Calculated properties

With SevenNet-0 (machine-learned potential), we obtain for NiPt (R-3m, #166) (+2% (0001) biaxial strain) a volume of 14 Å³/atom.

Calculations on ZrHfMo4N6 (P-3m1) (-2% uniaxial strain along [0001]) with PET-MAD-S 1.6 (machine-learned potential) yield a volume of 11 Å³/atom.

With SevenNet-l3i5 (machine-learned potential), we obtain for PbMg2SeTe2 (Imm2) (+2% uniaxial strain along [010]) a volume of 37 Å³/atom.

Calculations on CrSO6 (I4/mmm) (at 7.5 GPa) with PET-OMAD-S (machine-learned potential) yield a volume of 10 Å³/atom.

Calculations on BaCaTi2O6 (I4mm, #107) with DFT (PBE) yield a volume of 13 Å³/atom.

Calculations on WCoCuAl (P4mm, #99) with r2SCAN meta-GGA yield a volume of 13 Å³/atom.

Calculations on CsGaRe2O6 (P4/mmm, #123) (-1% (001) biaxial strain) with PET-OMat-S (machine-learned potential) yield a volume of 14 Å³/atom.

With rigid-ion Morse (force field), we obtain for MgZnO2 (Cmmm, #65) a volume of 12 Å³/atom.